Computed values

compound	symmetry	theory	lowest zone-centre optic mode frequency (negative when imaginary) [1/cm]	phonon-limited in-plane resistivity ρab at 300 K [μΩ-cm]	ρph(300 K) along c [μΩ-cm]	electron-phonon coupling constant λ	electron mean free path λ (300 K) [nm]
RuCu2Al3	P-3m1	PBEsol	120.7	10.47	12.88	0.248	12.79